crystal & system & theory & remark & Fermi level above the 4H-SiC VBM at which charge states +1 and 0 have equal formation energy [eV] & Fermi level above the 4H-SiC VBM at which charge states 0 and -1 have equal formation energy [eV] & Fermi level above the 4H-SiC VBM at which charge states -1 and -2 have equal formation energy [eV] \\
\hline
interstitial C near the interface of nitrided SiO2 on the polar faces of 4H-SiC & 0.4 Å into the 4H-SiC from interface 1, the Si face, (0001), of 4H-SiC against nitrided SiO2, bonded to 4 Si at charge +2, bonded to 4 Si at charge -2 & r2SCAN & one site in one model; the defect moves or rebonds away from this site; the same calculation in HSE06 missed its lab check & 0.96 & 1.75 & 2.37 \\